At the ωB97X-D3(BJ) level, gaseous TeO2Cl2⁺ (doublet, cation of: dichlorodioxotellurium) shows a maximum Hirshfeld spin population on a single O atom of 0.93 and a Hirshfeld spin density on each chlorine atom of 0.00.

According to ωB97X-D3(BJ), gaseous RuO3F2⁺ (doublet, rearranged, cation of: difluorotrioxoruthenium) has a maximum Hirshfeld spin population on a single O atom of 0.58 and a Hirshfeld spin density on each fluorine atom of -0.01.